Computed values

According to DFT-HSE06, the (100) face of monoclinic ordered In₀.₄Al₀.₆N in #5 (film thickness 14.6 Å) has an electron affinity of 2.89 eV. According to DFT-PBEsol, the (010) face of monoclinic AgZnInSe₃ in #8 (film thickness 8.3 Å) has an electron affinity of 4.36 eV. At the DFT-r2SCAN level, tetragonal Sr₂CoO₂Br₂ in #139 shows an electronic density of states near the Fermi level (within about 0.4 eV) of 0.098 states/eV per atom, a spin polarisation near the Fermi level of -42.49 % and a largest atomic spin magnetic moment of 2.418 μ_B. At the r2SCAN+D3(BJ) level, a two-dimensional (2D) nanosheet of orthorhombic SiTe (silicon monotelluride) in #36 (3 ML) shows an electron affinity of 3.91 eV. According to DFT-HSE06, a neutral O vacancy (site 4 of 5) in Sn3GeO5 in P21 (36-atom cell, from the pure elements) has a formation energy of 3.23 eV. At the DFT-PBEsol level, a Zr_Nb center (next to 12 Al) in orthorhombic Ti₃Nb₃Al₁₀ in #65 (1 out of 6) shows a substitution energy E_sub of -0.61 eV. At the DFT-PBEsol level, a P_C center in trigonal TaMoCN in #164 (1 out of 8) shows a substitution energy E_sub of 0.25 eV. According to HISS, a neutral Hᵢ center in orthorhombic V₂NbMoTe₈ in #25 (cell size N_atoms = 24) has a net μ_spin per cell of 3.368 μ_B and a largest atomic spin magnetic moment of 2.063 μ_B. According to DFT-PBEsol, a neutral In vacancy (site 1 of 2) in MgTiCu4In2 in P4/mmm (32-atom cell, from the pure elements) has a formation energy of 1.72 eV. According to r2SCAN+rVV10, Ta substituting for Nb (site 2 of 2) in Nb2MoSe4Te2 in P3m1 (25% Ta) (remark: doubtful: a missing or small moment may come from starting with too little spin, or none) has a net μ_spin per cell of 0.002 μ_B and a largest atomic spin magnetic moment of 0.001 μ_B. At the DFT-HSE06 level, the (11-20) surface of BaSrNCl in R3m (11.8 Å film) shows a surface energy σ of 0.55 J/m^2. At the DFT-PBEsol level, a Co_Fe center (4-fold site) in rhombohedral H₃Fe₂O₃Cl in #166 (1 out of 8) shows an electronic density of states near the Fermi level (within about 0.4 eV) of 0.520 states/eV per atom, a spin polarisation near the Fermi level of -96.05 %, a net μ_spin per cell of 31 μ_B and a largest atomic spin magnetic moment of 3.611 μ_B. According to DFT-PBEsol, trigonal LiZrSe₂ in #164 has an electronic density of states near the Fermi level (within about 0.2 eV) of 0.390 states/eV per atom and an average Fermi velocity of 5.372 10⁵ m/s. According to DFT (LDA), the (010) face of monoclinic La₂Co₂Ge₂N in #12 (film thickness 7.9 Å) has a work function Φ of 3.90 eV. At the DFT-HSE06 level, orthorhombic SrCaGa₄O₈ in #44 shows a lattice parameter along the a axis of 8.090 angstrom, a lattice parameter b of 9.137 angstrom and a c of 5.162 angstrom. According to r2SCAN+D3(BJ), monoclinic ordered Zr₀.₆Ti₀.₄S₂ in #12 has a formation energy of -1.75 eV atom⁻¹. At the DFT-r2SCAN level, a neutral V_O center (6-fold site) in tetragonal SrNbO₃ (cell size N_atoms = 40) shows an average nearest-neighbor outward relaxation at the defect site of -0.068 angstrom and a largest displacement of a host atom of 0.068 angstrom. According to DFT-r2SCAN, a neutral V_Mg center in rhombohedral MgCd₃S₂Se₂ in #160 (cell size N_atoms = 32) has an average nearest-neighbor outward relaxation at the defect site of 0.110 angstrom and a largest displacement of a host atom of 0.287 angstrom. According to DFT (LDA), the (010) face of orthorhombic ReFeP in #62 (film thickness 3.7 Å) has a magnetic moment of 0.81 Bohr magnetons per atom. According to r2SCAN+rVV10, the (010) surface of Pb4SnSe2Te3 in Imm2 (9.5 Å film) has a theoretical band gap Eg of 0.87 eV. At the DFT-r2SCAN level, monoclinic NbCrTe₅ in #11 shows a volume per atom of 28.8 Å³ per atom. According to r2SCAN+rVV10, C substituting for O (site 1 of 2) in Rh2O3(II)-type Fe2O3 in Pbcn (1 in 24) (remark: doubtful: it includes the strain energy of another functional's geometry) has a substitution energy E_sub of 8.26 eV. According to DFT-r2SCAN, a neutral V_Si center (site 2 of 2) in rhombohedral ordered Sn₀.₃₇₅Ge₀.₃₇₅Si₀.₂₅ in #160 (32-atom supercell, elemental reference states) (remark: doubtful: a label or description may not fit the structure that was computed) has a formation energy of 1.16 eV. According to PET-OMat-S (machine-learned potential), rhombohedral Au₂CuZn₄ in #166 has a frequency of the lowest Γ-point optical mode (negative values denote imaginary frequencies) of 24.21 cm⁻¹.